Simulation summary

TiTaCu (P4/nmm)
functional: SevenNet-l3i5 (machine-learned potential)
elastic stiffness coefficient c44: 51.44 GPa
highest Γ-point phonon frequency of the simulation cell: 252.4 cm-1
Poisson's ratio (Hill): 0.406
aggregate compressional wave velocity V_P: 4.583 km/s
polycrystalline shear wave velocity: 1.826 km/s
elastic-constant Debye temperature T_D: 244.8 K

MoPdCo2Ge2 (P4mm)
functional: PET-OMat-S (machine-learned potential)
elastic stiffness coefficient c44: 46.24 GPa
highest Γ-point phonon frequency of the simulation cell: 294.4 cm-1
Poisson's ratio (Hill): 0.350
aggregate compressional wave velocity V_P: 5.183 km/s
polycrystalline shear wave velocity: 2.487 km/s
elastic-constant Debye temperature T_D: 346.7 K

Ga2TeS (P63mc)
functional: PET-OMat-S+D3(BJ) (machine-learned potential)
elastic stiffness coefficient c44: 7.66 GPa
Poisson's ratio (Hill): 0.266

LaWN2 (P4/mmm)
functional: PET-OMat-S (machine-learned potential)
elastic stiffness coefficient c44: 99.19 GPa
Poisson's ratio (Hill): 0.213
aggregate compressional wave velocity V_P: 5.722 km/s
polycrystalline shear wave velocity: 3.454 km/s
elastic-constant Debye temperature T_D: 466.4 K